Simulation summary

Formula; Space group; Method; Remark; Result
SrAg₂PtGe (strontium silver platinum germanide); #107; PET-OMat-S (machine-learned potential); -; lowest zone-center optical phonon frequency (negative if imaginary) 65.47 1/cm
LiAgTa2Se6; R3; GGA-PBEsol; doubtful; "orientationally averaged electronic relative permittivity εr,∞ 23.80; isotropically averaged refractive index n(λ → ∞) 4.878"